First-principles data

Task: estimate the DFT (PBEsol) result for B1 YN (remark: doubtful: the gap is so narrow that the bands may be crossed or inverted).
Answer: computed band gap 0.08 eV
Experimentally, it has a band gap of 1.5 eV.